| Crystal | System | Method | Remark | Segregation-induced change in GB specific resistance [fΩ m²] | Area-normalized resistance [fΩ m²] | Average electron reflection coefficient [%] | Landauer conductance divided by cross-sectional area [×10¹⁵ S/m²] |
|---|---|---|---|---|---|---|---|
| Ru at the Σ9 (114)[1-10] symmetric tilt grain boundary in bcc Mo | substituting for Mo, 1.19 solute atoms per nm² | LAK + Landauer transport | the same calculation in r2SCAN missed its lab check on pure metals' clean boundaries; may not be converged | 0.028 | 0.987 | 53.9 | 0.5461 |